Relaxed structures from a DFT study of Al substituting for Si at the coincidence interface of Si-terminated NiSi2(111) with O-terminated α-quartz SiO2(0001)

They can include metastable forms and reference structures, such as a clean host or a free molecule. Learned potentials proposed many of the starting structures, and made any amorphous part.

A periodic cell (AlNi37O48Si93), relaxed in r2SCAN with the first 33 atoms held:
179
Lattice="9.52 3.2978 0 -7.616 6.5957 0 -0.1953 -0.3357 27.5296" pbc="T T T"
Si -4.753 6.442 22.61
Si -0.022 7.899 22.603
Si -1.244 3.285 22.786
Si 3.394 4.51 22.949
O 3.27 1.289 23.214
O 0.032 6.485 23.381
O -1.68 4.636 23.582
O -0.311 2.35 23.738
O 7.643 2.522 23.679
O -5.038 5.407 23.823
O 2.839 5.8 23.769
O 3.867 3.497 24.172
Si -0.934 5.776 24.534
Si 3.783 1.877 24.675
Si 0.15 2.378 25.323
Si 2.154 5.787 25.291
Si 0.15 8.963 25.319
Si -5.512 5.615 25.396
Si 5.957 5.669 25.535
Ni -1.815 7.686 25.906
Ni 2.075 1.288 26.141
Ni 4.016 4.518 26.146
Ni 0.282 4.607 26.116
Ni 2.062 7.893 26.2
Ni -1.741 1.216 26.251
Ni -3.65 4.499 26.314
Si 5.871 3.309 26.742
Si 0.188 0.184 26.756
Si 2.116 3.443 26.841
Si -1.652 3.479 26.819
Si -3.659 6.703 26.821
Si 3.953 6.721 26.774
Si 0.157 6.785 26.802
Si -1.542 8.14 0.725
Si 4.203 4.825 0.845
Si 0.429 4.893 0.849
Si -1.503 1.591 0.927
Si 2.305 1.599 0.86
Si 2.295 8.19 0.897
Si -3.365 4.912 0.964
Ni 6.111 3.74 1.639
Ni 4.221 7.045 1.633
Ni 0.404 0.499 1.699
Ni -1.462 3.786 1.72
Ni 2.313 3.785 1.727
Ni -3.412 7.102 1.714
Ni 0.377 7.095 1.677
Si 4.212 2.683 2.435
Si -5.315 5.968 2.402
Si -1.498 5.996 2.434
Si 2.294 5.993 2.399
Si 6.131 5.962 2.398
Si 0.401 9.282 2.409
Si 0.422 2.683 2.45
Si 0.404 0.496 4.01
Si -1.479 3.8 4.018
Si 2.322 3.786 4.015
Si 6.111 3.789 3.96
Si -3.398 7.085 4.004
Si 0.406 7.1 3.981
Si 4.214 7.078 3.962
Ni -5.306 5.963 4.744
Ni 2.308 6.004 4.74
Ni 6.119 5.995 4.736
Ni 0.395 9.3 4.744
Ni 0.42 2.691 4.79
Ni 4.228 2.684 4.774
Ni -1.486 5.998 4.771
Si 2.324 1.55 5.532
Si -1.517 1.61 5.529
Si -3.397 4.89 5.539
Si 0.436 4.91 5.543
Si 4.214 4.901 5.487
Si -1.486 8.188 5.548
Si 2.306 8.191 5.52
Si 4.226 2.647 7.095
Si 0.423 2.692 7.107
Si 8.002 2.722 7.08
Si -1.442 6.022 7.104
Si -5.294 5.872 7.177
Si 2.405 6.06 7.155
Si 6.035 6.064 7.155
Ni 4.216 4.803 7.739
Ni 2.321 1.544 7.811
Ni -1.516 1.626 7.811
Ni 0.46 4.912 7.835
Ni -3.294 4.961 7.823
Ni 2.227 8.243 7.788
Ni -1.473 8.196 7.875
Si 0.397 0.497 8.58
Si -1.467 3.811 8.562
Si 2.34 3.763 8.565
Si 6.11 3.809 8.582
Si 0.436 7.111 8.649
Si -3.373 7.098 8.655
Ni 4.219 7.105 8.841
Si 4.201 5.103 10.036
Si -1.464 1.551 10.144
Si 2.371 1.598 10.163
Si -3.498 4.815 10.2
Si 0.399 4.942 10.187
Si 2.496 8.13 10.168
Si -1.459 8.241 10.278
Ni 0.481 0.481 10.831
Ni -1.477 3.768 10.793
Ni 2.313 3.835 10.805
Ni 6.061 3.879 10.828
Ni -3.362 7.082 10.941
Ni 0.481 7.175 10.921
Ni 4.273 7.13 11.454
Si 0.465 2.679 11.576
Si 4.204 2.688 11.6
Si -3.296 2.679 11.735
Si 8.019 2.818 11.718
Si -1.412 6.005 11.672
Si 2.225 5.973 11.685
Si -5.283 6.064 11.724
Ni 4.096 4.816 12.403
Si -1.332 3.018 13.094
Si 4.029 6.703 13.676
Si 8.051 4.032 13.796
Si -0.985 5.206 13.879
Al 3.899 3.359 14.33
O 2.855 7.544 14.473
O -0.215 0.098 14.632
O 4.766 1.895 14.612
O 0.493 5.106 14.588
O 2.268 3.118 14.847
O 6.756 4.244 14.829
O 5.279 6.637 14.766
O -1.931 5.984 14.915
Si 2.112 8.638 15.429
Si 1.177 4.005 15.588
Si 5.924 5.407 15.61
Si -2.655 7.258 15.602
O 0.73 8.037 16.017
O 4.585 4.522 16.125
O -4.047 6.635 16.127
O -0.006 3.065 16.226
O -2.643 2.819 16.696
O -6.451 5.742 16.661
O 1.988 4.822 16.761
O -1.765 7.745 16.871
Si -5.032 6.174 17.297
Si -0.251 8.087 17.305
Si -1.176 3.122 17.356
Si 3.466 4.611 17.385
O 7.378 2.945 18.025
O -1.036 4.586 18.014
O -4.457 4.914 18.15
O 3.551 3.222 18.186
O 2.374 0.822 18.295
O 3.877 5.863 18.282
O 0.248 6.945 18.327
O -1.024 2 18.497
Si -0.359 5.639 19.049
Si 3.004 2.029 19.147
Si 7.901 3.957 19.179
Si 4.393 7.13 19.151
O 0.896 5.011 19.865
O 3.146 7.808 19.902
O -0.382 0.016 19.961
O 4.263 1.526 20.026
O 1.772 2.555 20.038
O -1.572 6.092 19.996
O -4.047 3.304 20.225
O 6.673 4.287 20.198
Si 2.359 8.861 20.835
Si 1.117 3.761 20.877
Si -2.458 7.082 20.889
Si 5.925 5.361 21.165
O -0.365 3.467 21.44
O -3.466 6.086 21.692
O -6.1 6.422 21.709
O 1.293 7.999 21.686
O -1.43 7.968 21.788
O 4.616 4.759 21.92
O 2.126 4.013 22.102
O -2.602 2.55 22.332

A periodic cell (AlNi37O48Si93), relaxed in r2SCAN with the first 33 atoms held:
179
Lattice="9.52 3.2978 0 -7.616 6.5957 0 -0.1953 -0.3357 27.5296" pbc="T T T"
Si -4.753 6.442 22.61
Si -0.022 7.899 22.603
Si -1.244 3.285 22.786
Si 3.394 4.51 22.949
O 3.27 1.289 23.214
O 0.032 6.485 23.381
O -1.68 4.636 23.582
O -0.311 2.35 23.738
O 7.643 2.522 23.679
O -5.038 5.407 23.823
O 2.839 5.8 23.769
O 3.867 3.497 24.172
Si -0.934 5.776 24.534
Si 3.783 1.877 24.675
Si 0.15 2.378 25.323
Si 2.154 5.787 25.291
Si 0.15 8.963 25.319
Si -5.512 5.615 25.396
Si 5.957 5.669 25.535
Ni -1.815 7.686 25.906
Ni 2.075 1.288 26.141
Ni 4.016 4.518 26.146
Ni 0.282 4.607 26.116
Ni 2.062 7.893 26.2
Ni -1.741 1.216 26.251
Ni -3.65 4.499 26.314
Si 5.871 3.309 26.742
Si 0.188 0.184 26.756
Si 2.116 3.443 26.841
Si -1.652 3.479 26.819
Si -3.659 6.703 26.821
Si 3.953 6.721 26.774
Si 0.157 6.785 26.802
Si -1.547 8.131 0.724
Si 4.196 4.817 0.845
Si 0.421 4.883 0.847
Si -1.511 1.577 0.925
Si 2.3 1.59 0.859
Si 2.29 8.179 0.896
Si -3.373 4.899 0.964
Ni 6.103 3.726 1.637
Ni 4.214 7.034 1.637
Ni 0.4 0.488 1.694
Ni -1.47 3.771 1.715
Ni 2.302 3.775 1.723
Ni -3.419 7.09 1.711
Ni 0.37 7.084 1.673
Si 0.414 2.67 2.448
Si 4.201 2.672 2.428
Si 6.123 5.946 2.397
Si -5.322 5.957 2.402
Si -1.505 5.981 2.425
Si 2.285 5.981 2.399
Si 0.396 9.271 2.401
Si 0.396 0.476 4.005
Si -1.494 3.773 4.013
Si 2.304 3.769 4.012
Si 6.098 3.766 3.957
Si -3.411 7.066 4.001
Si 0.394 7.08 3.977
Si 4.202 7.057 3.967
Ni -5.316 5.944 4.744
Ni 2.293 5.985 4.741
Ni 6.105 5.966 4.735
Ni 0.389 9.281 4.731
Ni 0.404 2.668 4.788
Ni 4.207 2.668 4.76
Ni -1.5 5.969 4.755
Si 2.31 1.531 5.531
Si -1.531 1.583 5.531
Si -3.408 4.862 5.532
Si 0.42 4.886 5.541
Si 4.197 4.877 5.491
Si -1.501 8.165 5.518
Si 2.294 8.171 5.519
Si 4.204 2.616 7.085
Si 0.402 2.657 7.107
Si -1.461 5.984 7.09
Si 0.372 9.283 7.072
Si -5.308 5.84 7.179
Si 2.386 6.027 7.158
Si 6.016 6.018 7.158
Ni 4.196 4.768 7.743
Ni 2.301 1.509 7.81
Ni -1.537 1.587 7.815
Ni -3.314 4.915 7.809
Ni 0.442 4.879 7.829
Ni -1.495 8.161 7.809
Ni 2.216 8.207 7.786
Si 0.372 0.456 8.583
Si 2.321 3.729 8.563
Si -1.484 3.776 8.562
Si 6.084 3.76 8.604
Si -3.381 7.057 8.646
Si 0.409 7.084 8.655
Ni 4.2 7.066 8.848
Si 4.165 5.059 10.055
Si -1.516 1.503 10.153
Si 2.336 1.533 10.155
Si -3.524 4.745 10.183
Si 0.393 4.898 10.179
Si 2.482 8.083 10.168
Al -1.474 8.186 10.273
Ni 0.433 0.438 10.832
Ni -1.489 3.727 10.792
Ni 2.294 3.778 10.803
Ni 5.998 3.889 10.863
Ni -3.433 6.958 10.932
Ni 0.527 7.104 10.935
Ni 4.256 7.077 11.455
Si 0.436 2.636 11.565
Si 4.149 2.585 11.559
Si -1.415 5.961 11.645
Si 7.97 2.785 11.732
Si 2.217 5.905 11.719
Si -5.343 6.003 11.711
Si -3.306 2.659 11.76
Ni 4.056 4.779 12.476
Si -1.341 3.028 13.103
Si 4.051 6.681 13.692
Si 8.071 4.027 13.787
Si 3.729 3.077 13.885
Si -0.947 5.227 13.857
O 2.887 7.545 14.471
O -0.161 0.105 14.588
O 2.261 3.001 14.609
O 0.54 5.075 14.559
O 4.652 1.991 14.681
O -1.816 6.158 14.85
O 5.283 6.57 14.776
O 6.824 4.231 14.861
Si 2.16 8.662 15.407
Si 1.325 3.994 15.495
Si -2.61 7.321 15.632
Si 6.056 5.434 15.657
O 0.789 8.071 16.029
O -3.942 6.613 16.181
O 0.265 3.056 16.296
O -2.379 2.997 16.488
O 2.291 4.817 16.508
O 4.956 4.672 16.559
O -6.393 5.8 16.615
O -1.706 7.869 16.85
Si -1.004 3.198 17.31
Si -4.984 6.149 17.31
Si -0.188 8.171 17.313
Si 3.606 4.638 17.45
O -0.89 4.678 17.937
O 7.469 3.029 18.018
O -4.481 4.824 18.106
O 3.527 3.205 18.176
O 2.425 0.774 18.337
O 0.275 7.04 18.366
O -1.003 2.1 18.486
O 3.669 5.85 18.499
Si -0.326 5.71 19.051
Si 2.997 2.035 19.159
Si 7.895 4.075 19.179
Si 4.301 7.164 19.194
O 3.091 7.996 19.837
O 0.894 5.067 19.905
O -1.602 6.116 19.941
O 1.742 2.578 20.009
O -0.457 0.171 20.086
O 4.249 1.565 20.066
O 6.601 4.417 20.104
O -4.159 3.406 20.321
Si 1.113 3.782 20.875
Si -2.467 7.089 20.882
Si 2.315 8.962 20.858
Si 5.885 5.423 21.164
O -0.367 3.483 21.442
O -3.473 6.087 21.68
O -6.118 6.469 21.745
O 1.29 8.023 21.682
O -1.424 7.956 21.78
O 4.619 4.757 21.93
O 2.132 4.004 22.098
O -2.602 2.557 22.319

A periodic cell (AlNi37O48Si93), relaxed in r2SCAN with the first 33 atoms held:
179
Lattice="9.52 3.2978 0 -7.616 6.5957 0 -0.1953 -0.3357 27.5296" pbc="T T T"
Si -4.753 6.442 22.61
Si -0.022 7.899 22.603
Si -1.244 3.285 22.786
Si 3.394 4.51 22.949
O 3.27 1.289 23.214
O 0.032 6.485 23.381
O -1.68 4.636 23.582
O -0.311 2.35 23.738
O 7.643 2.522 23.679
O -5.038 5.407 23.823
O 2.839 5.8 23.769
O 3.867 3.497 24.172
Si -0.934 5.776 24.534
Si 3.783 1.877 24.675
Si 0.15 2.378 25.323
Si 2.154 5.787 25.291
Si 0.15 8.963 25.319
Si -5.512 5.615 25.396
Si 5.957 5.669 25.535
Ni -1.815 7.686 25.906
Ni 2.075 1.288 26.141
Ni 4.016 4.518 26.146
Ni 0.282 4.607 26.116
Ni 2.062 7.893 26.2
Ni -1.741 1.216 26.251
Ni -3.65 4.499 26.314
Si 5.871 3.309 26.742
Si 0.188 0.184 26.756
Si 2.116 3.443 26.841
Si -1.652 3.479 26.819
Si -3.659 6.703 26.821
Si 3.953 6.721 26.774
Si 0.157 6.785 26.802
Si -1.544 8.127 0.722
Si 4.201 4.812 0.843
Si 0.426 4.879 0.847
Si -1.507 1.577 0.924
Si 2.302 1.586 0.858
Si 2.293 8.174 0.894
Si -3.368 4.896 0.962
Ni 6.109 3.723 1.634
Ni 4.22 7.03 1.632
Ni 0.4 0.482 1.692
Ni -1.465 3.77 1.717
Ni 2.309 3.769 1.724
Ni -3.416 7.085 1.709
Ni 0.373 7.08 1.673
Si 0.418 2.664 2.441
Si 4.209 2.666 2.427
Si 6.127 5.941 2.393
Si -5.32 5.952 2.396
Si -1.502 5.98 2.428
Si 2.29 5.977 2.392
Si 0.397 9.264 2.406
Si 0.395 0.465 4
Si -1.486 3.77 4.011
Si 2.315 3.757 4.01
Si 6.107 3.759 3.953
Si 4.209 7.05 3.959
Si -3.407 7.058 3.997
Si 0.399 7.071 3.974
Ni -5.315 5.936 4.735
Ni 2.302 5.976 4.731
Ni 6.112 5.96 4.73
Ni 0.389 9.268 4.741
Ni 0.411 2.655 4.777
Ni 4.223 2.656 4.762
Ni -1.495 5.97 4.763
Si 2.318 1.522 5.518
Si -1.524 1.576 5.522
Si -3.407 4.855 5.52
Si 0.428 4.873 5.519
Si 4.205 4.869 5.482
Si -1.495 8.157 5.542
Si 2.3 8.16 5.514
Si 0.41 2.641 7.091
Si 4.217 2.602 7.084
Si -1.456 5.971 7.091
Si 2.397 6.012 7.143
Si 6.022 6.012 7.148
Si 0.376 9.271 7.076
Si -5.31 5.828 7.163
Ni 4.201 4.754 7.734
Ni 2.313 1.501 7.794
Ni -1.528 1.578 7.807
Ni -3.316 4.909 7.795
Ni 0.451 4.855 7.799
Ni 2.219 8.192 7.784
Ni -1.487 8.147 7.869
Si -1.483 3.766 8.544
Si 0.388 0.45 8.563
Si 2.324 3.716 8.556
Si 6.096 3.763 8.578
Si -3.389 7.04 8.63
Si 0.424 7.044 8.61
Ni 4.207 7.044 8.851
Si 4.187 5.022 10.045
Si -1.488 1.486 10.145
Si 2.352 1.526 10.143
Si 0.394 4.866 10.148
Si -3.518 4.733 10.169
Si 2.48 8.071 10.171
Si -1.461 8.166 10.26
Ni 0.47 0.421 10.806
Ni -1.494 3.724 10.768
Ni 2.294 3.76 10.801
Ni 6.031 3.8 10.826
Ni -3.372 6.981 10.905
Ni 0.484 7.081 10.866
Ni 4.271 7.047 11.452
Si 0.418 2.611 11.591
Si 4.165 2.576 11.555
Si -1.413 5.948 11.622
Si 8.014 2.707 11.678
Si 2.223 5.903 11.672
Si -5.299 5.984 11.7
Si 6.238 5.897 11.752
Ni 4.082 4.746 12.454
Si -1.369 3.088 13.085
Si 4.087 6.645 13.696
Si -0.941 5.273 13.842
Al 8.142 3.957 13.852
Si 3.753 3.162 13.963
O 0.541 5.105 14.543
O 2.893 7.398 14.514
O 0.054 0.012 14.553
O 4.647 2.011 14.678
O 2.291 3.08 14.681
O 5.349 6.588 14.735
O -1.805 6.206 14.828
O 6.839 4.267 14.953
Si 2.24 8.6 15.419
Si 1.283 4.038 15.531
Si -2.592 7.351 15.64
Si 6.048 5.447 15.685
O 0.829 8.082 16.042
O -3.905 6.621 16.202
O 0.183 3.083 16.254
O 4.841 4.723 16.496
O -2.468 3.037 16.6
O 2.185 4.85 16.608
O -6.308 5.657 16.658
O -1.677 7.907 16.84
Si -1.042 3.224 17.328
Si -4.941 6.15 17.336
Si -0.156 8.198 17.314
Si 3.557 4.69 17.473
O -0.88 4.705 17.942
O 7.492 3.054 18.025
O 3.526 3.259 18.214
O -4.394 4.89 18.208
O 2.412 0.822 18.297
O 0.279 7.068 18.384
O -0.976 2.124 18.502
O 3.694 5.91 18.504
Si -0.312 5.729 19.058
Si 2.995 2.055 19.154
Si 7.901 4.103 19.185
Si 4.322 7.21 19.227
O 3.089 8.038 19.834
O 0.906 5.075 19.909
O 4.247 1.557 20.05
O 1.742 2.576 20.023
O -1.586 6.12 19.959
O -0.475 0.2 20.123
O 6.592 4.452 20.089
O -4.182 3.43 20.384
Si 1.112 3.787 20.877
Si -2.467 7.094 20.88
Si 2.307 8.981 20.867
Si 5.881 5.429 21.176
O -0.37 3.491 21.443
O -3.474 6.091 21.679
O 1.29 8.024 21.684
O -6.126 6.479 21.762
O -1.43 7.963 21.788
O 4.624 4.74 21.938
O 2.127 4.008 22.105
O -2.599 2.545 22.334

A periodic cell (AlNi37O48Si93), relaxed in r2SCAN with the first 33 atoms held:
179
Lattice="9.52 3.2978 0 -7.616 6.5957 0 -0.1953 -0.3357 27.5296" pbc="T T T"
Si -4.753 6.442 22.61
Si -0.022 7.899 22.603
Si -1.244 3.285 22.786
Si 3.394 4.51 22.949
O 3.27 1.289 23.214
O 0.032 6.485 23.381
O -1.68 4.636 23.582
O -0.311 2.35 23.738
O 7.643 2.522 23.679
O -5.038 5.407 23.823
O 2.839 5.8 23.769
O 3.867 3.497 24.172
Si -0.934 5.776 24.534
Si 3.783 1.877 24.675
Si 0.15 2.378 25.323
Si 2.154 5.787 25.291
Si 0.15 8.963 25.319
Si -5.512 5.615 25.396
Si 5.957 5.669 25.535
Ni -1.815 7.686 25.906
Ni 2.075 1.288 26.141
Ni 4.016 4.518 26.146
Ni 0.282 4.607 26.116
Ni 2.062 7.893 26.2
Ni -1.741 1.216 26.251
Ni -3.65 4.499 26.314
Si 5.871 3.309 26.742
Si 0.188 0.184 26.756
Si 2.116 3.443 26.841
Si -1.652 3.479 26.819
Si -3.659 6.703 26.821
Si 3.953 6.721 26.774
Si 0.157 6.785 26.802
Si -1.556 8.124 0.721
Si 4.188 4.809 0.843
Si 0.414 4.874 0.846
Si -1.524 1.572 0.924
Si 2.289 1.582 0.857
Si 2.279 8.171 0.894
Si -3.384 4.893 0.962
Ni 6.092 3.717 1.633
Ni 4.203 7.027 1.631
Ni 0.384 0.479 1.692
Ni -1.482 3.767 1.715
Ni 2.295 3.765 1.723
Ni -3.431 7.082 1.709
Ni 0.359 7.074 1.668
Si 0.401 2.661 2.439
Si 4.191 2.661 2.429
Si -5.337 5.949 2.397
Si 6.11 5.937 2.389
Si -1.518 5.976 2.425
Si 2.274 5.972 2.392
Si 0.38 9.258 2.4
Si 0.368 0.459 4
Si 2.288 3.747 4.009
Si 6.079 3.749 3.95
Si -1.516 3.764 4.009
Si 4.181 7.043 3.958
Si -3.434 7.05 3.997
Si 0.375 7.06 3.97
Ni -5.345 5.929 4.739
Ni 2.277 5.964 4.73
Ni 6.083 5.95 4.723
Ni 0.361 9.255 4.731
Ni 4.195 2.647 4.767
Ni 0.379 2.653 4.775
Ni -1.521 5.963 4.758
Si 2.284 1.517 5.515
Si -1.555 1.562 5.511
Si -3.434 4.847 5.513
Si 0.399 4.869 5.526
Si 4.178 4.861 5.483
Si -1.523 8.147 5.542
Si 2.268 8.148 5.512
Si 0.365 2.636 7.089
Si 4.175 2.594 7.085
Si -1.492 5.967 7.088
Si 2.36 5.999 7.14
Si 5.983 6 7.139
Si 0.334 9.254 7.067
Si -5.351 5.815 7.167
Ni 4.167 4.744 7.737
Ni 2.26 1.499 7.792
Ni -1.575 1.556 7.789
Ni -3.349 4.897 7.783
Ni 0.411 4.856 7.809
Ni 2.174 8.176 7.781
Ni -1.527 8.137 7.869
Si -1.522 3.744 8.522
Si 0.339 0.432 8.556
Si 2.285 3.713 8.554
Si 6.053 3.748 8.59
Si -3.439 7.033 8.599
Si 0.38 7.046 8.643
Ni 4.167 7.039 8.829
Si 4.139 5.033 10.047
Si -1.551 1.454 10.13
Si 2.298 1.533 10.14
Si -3.554 4.717 10.156
Si 0.348 4.863 10.153
Si 2.439 8.048 10.165
Si -1.53 8.158 10.268
Ni -1.539 3.666 10.736
Ni 0.409 0.405 10.798
Ni 2.259 3.769 10.795
Ni 5.969 3.79 10.841
Ni -3.444 6.972 10.854
Ni 0.421 7.093 10.922
Ni 4.239 7.056 11.44
Si 0.39 2.6 11.545
Si 4.105 2.546 11.611
Si -1.525 5.895 11.554
Si 7.945 2.752 11.723
Si 2.177 5.904 11.692
Si -5.358 5.98 11.666
Si 6.198 5.89 11.765
Ni 4.044 4.783 12.439
Si -1.348 3.048 13.092
Si 4.062 6.624 13.723
Si 8.098 4.027 13.771
Si 3.664 3.119 13.887
Al -0.904 5.355 13.932
O -0.126 0.077 14.527
O 2.159 2.989 14.497
O 2.91 7.524 14.469
O 0.592 5.117 14.737
O -1.82 6.558 14.674
O 5.291 6.518 14.805
O 4.595 2.285 14.909
O 6.89 4.246 14.877
Si 2.206 8.666 15.399
Si 1.39 3.992 15.534
Si 6.161 5.459 15.698
Si -2.583 7.509 15.673
O 0.852 8.102 16.071
O -3.858 6.688 16.229
O 0.422 3.042 16.443
O -2.233 3.076 16.412
O 2.522 4.738 16.434
O -6.314 5.846 16.559
O 5.169 4.736 16.736
O -1.66 7.961 16.921
Si -0.917 3.252 17.338
Si -4.934 6.2 17.308
Si -0.132 8.232 17.349
Si 3.741 4.643 17.49
O -0.826 4.753 17.923
O 7.563 3.102 18.022
O -4.466 4.863 18.116
O 2.433 0.815 18.341
O 3.633 3.23 18.25
O 0.311 7.113 18.427
O -1.03 2.2 18.55
O 3.661 5.89 18.506
Si -0.303 5.769 19.069
Si 3.012 2.063 19.177
Si 7.904 4.143 19.206
Si 4.293 7.207 19.193
O 3.077 8.054 19.814
O -1.609 6.139 19.934
O 1.736 2.628 19.984
O 0.893 5.12 19.952
O -0.467 0.242 20.145
O 4.217 1.565 20.128
O 6.578 4.448 20.101
O -4.188 3.443 20.344
Si 1.11 3.808 20.881
Si -2.473 7.087 20.899
Si 2.304 8.995 20.86
Si 5.87 5.452 21.165
O -0.367 3.49 21.446
O -3.464 6.071 21.701
O 1.286 8.037 21.677
O -6.118 6.478 21.755
O -1.429 7.954 21.797
O 4.615 4.769 21.934
O 2.129 3.994 22.112
O -2.608 2.568 22.322

A periodic cell (AlNi37O48Si93), relaxed in r2SCAN with the first 33 atoms held:
179
Lattice="9.52 3.2978 0 -7.616 6.5957 0 -0.1953 -0.3357 27.5296" pbc="T T T"
Si -4.753 6.442 22.61
Si -0.022 7.899 22.603
Si -1.244 3.285 22.786
Si 3.394 4.51 22.949
O 3.27 1.289 23.214
O 0.032 6.485 23.381
O -1.68 4.636 23.582
O -0.311 2.35 23.738
O 7.643 2.522 23.679
O -5.038 5.407 23.823
O 2.839 5.8 23.769
O 3.867 3.497 24.172
Si -0.934 5.776 24.534
Si 3.783 1.877 24.675
Si 0.15 2.378 25.323
Si 2.154 5.787 25.291
Si 0.15 8.963 25.319
Si -5.512 5.615 25.396
Si 5.957 5.669 25.535
Ni -1.815 7.686 25.906
Ni 2.075 1.288 26.141
Ni 4.016 4.518 26.146
Ni 0.282 4.607 26.116
Ni 2.062 7.893 26.2
Ni -1.741 1.216 26.251
Ni -3.65 4.499 26.314
Si 5.871 3.309 26.742
Si 0.188 0.184 26.756
Si 2.116 3.443 26.841
Si -1.652 3.479 26.819
Si -3.659 6.703 26.821
Si 3.953 6.721 26.774
Si 0.157 6.785 26.802
Si -1.549 8.132 0.723
Si 4.198 4.816 0.845
Si 0.423 4.883 0.849
Si -1.512 1.579 0.926
Si 2.295 1.59 0.859
Si 2.289 8.177 0.895
Si -3.372 4.904 0.963
Ni 6.103 3.726 1.639
Ni 4.218 7.036 1.631
Ni 0.394 0.484 1.694
Ni -1.469 3.776 1.718
Ni 2.305 3.774 1.726
Ni -3.423 7.095 1.708
Ni 0.368 7.085 1.673
Si 0.413 2.667 2.441
Si 4.203 2.672 2.436
Si 6.123 5.947 2.396
Si -5.323 5.958 2.4
Si -1.51 5.987 2.425
Si 2.288 5.984 2.39
Si 0.392 9.269 2.41
Si 0.387 0.468 4.005
Si -1.493 3.779 4.015
Si 2.307 3.766 4.014
Si 6.097 3.766 3.96
Si -3.418 7.072 3.998
Si 0.392 7.08 3.977
Si 4.208 7.061 3.961
Ni -5.32 5.946 4.741
Ni 2.301 5.989 4.723
Ni 6.108 5.968 4.733
Ni 0.378 9.273 4.748
Ni 0.403 2.658 4.775
Ni 4.211 2.667 4.777
Ni -1.51 5.983 4.755
Si 2.307 1.531 5.534
Si -1.53 1.582 5.531
Si -3.412 4.864 5.529
Si 0.418 4.886 5.499
Si 4.198 4.882 5.491
Si 2.293 8.169 5.518
Si -1.506 8.165 5.552
Si 4.203 2.62 7.101
Si 0.401 2.657 7.097
Si -1.464 5.99 7.094
Si 2.392 6.029 7.145
Si 0.365 9.276 7.087
Si -5.313 5.842 7.173
Si 6.024 6.022 7.154
Ni 4.199 4.774 7.742
Ni 2.302 1.516 7.815
Ni -1.535 1.583 7.815
Ni -3.318 4.914 7.805
Ni 0.444 4.881 7.753
Ni 2.215 8.21 7.785
Ni -1.5 8.162 7.88
Si 0.378 0.461 8.584
Si 2.308 3.745 8.572
Si -1.476 3.778 8.565
Si 6.086 3.772 8.596
Si -3.393 7.047 8.638
Si 0.419 7.07 8.651
Ni 4.193 7.062 8.849
Si 4.179 5.046 10.055
Si -1.503 1.484 10.155
Si 2.359 1.534 10.16
Si -3.529 4.734 10.177
Al 0.392 4.886 10.16
Si 2.475 8.092 10.168
Si -1.48 8.174 10.287
Ni 0.46 0.441 10.835
Ni -1.548 3.682 10.804
Ni 2.355 3.758 10.822
Ni 6.015 3.81 10.848
Ni -3.375 6.967 10.912
Ni 0.477 7.177 10.936
Ni 4.245 7.074 11.448
Si 0.437 2.648 11.553
Si 4.165 2.56 11.584
Si -1.419 5.942 11.645
Si 7.99 2.79 11.745
Si 2.216 5.915 11.679
Si -5.309 6.003 11.698
Si 6.193 5.908 11.768
Ni 4.092 4.781 12.477
Si -1.34 3.021 13.099
Si 4.049 6.681 13.689
Si 8.066 4.036 13.804
Si 3.748 3.088 13.898
Si -0.956 5.23 13.866
O 2.88 7.542 14.467
O -0.165 0.104 14.593
O 2.274 3.012 14.612
O 0.538 5.073 14.552
O 4.663 1.998 14.7
O 5.281 6.58 14.778
O 6.822 4.234 14.879
O -1.812 6.157 14.871
Si 2.158 8.657 15.408
Si 1.326 3.998 15.493
Si -2.607 7.324 15.647
Si 6.052 5.445 15.663
O 0.787 8.067 16.032
O -3.943 6.618 16.188
O 0.263 3.057 16.289
O -2.382 3.007 16.494
O 2.284 4.824 16.512
O 4.949 4.684 16.563
O -6.392 5.794 16.613
O -1.706 7.867 16.869
Si -1.002 3.203 17.309
Si -4.987 6.147 17.313
Si -0.185 8.173 17.321
Si 3.598 4.641 17.453
O -0.881 4.682 17.936
O 7.475 3.033 18.019
O -4.484 4.82 18.107
O 3.52 3.203 18.171
O 2.419 0.77 18.342
O 0.282 7.044 18.375
O -1 2.104 18.484
O 3.663 5.847 18.51
Si -0.321 5.712 19.054
Si 2.995 2.033 19.157
Si 7.897 4.081 19.179
Si 4.296 7.164 19.197
O 3.088 8.001 19.837
O 0.897 5.068 19.909
O -1.601 6.115 19.941
O 1.743 2.578 20.012
O -0.459 0.177 20.091
O 4.251 1.565 20.062
O 6.6 4.424 20.101
O -4.163 3.41 20.326
Si 1.113 3.781 20.877
Si -2.467 7.09 20.88
Si 2.313 8.966 20.859
Si 5.883 5.426 21.164
O -0.367 3.482 21.442
O -3.473 6.088 21.679
O -6.119 6.47 21.746
O 1.289 8.024 21.682
O -1.424 7.956 21.78
O 4.619 4.756 21.93
O 2.131 4.002 22.101
O -2.603 2.558 22.32
